Calculated properties

formula; case; theory; remark; core-electron binding energy shift ΔCEBE of In 3d from the In mean in the defect-free film [eV]
amorphous In-Zn oxide (In:Zn = 1:5); "In atom (neighbours O at 2.03, 2.05, 2.05 and 2.10 Å; nearest metal Zn at 2.95 Å), defect-free, quenched sample 6"; LAK ΔSCF on r2SCAN geometries; "not checked against measurements; a learned potential made the glass"; 0.34